Calculated properties

ZrNI/GeH heterobilayer
functional: r2SCAN+rVV10 with HSE06 band edges
remark: this method failed a lab check: barrier for holes
hole barrier from the lower sheet into the upper: 0.262 eV

P63/mmc PdTe(0001) on Pnma Pd3B(010)
functional: r2SCAN+rVV10
work of separation: 2.32 J/m²
shortest distance across: 2.49 Å
contact potential: 0.387 eV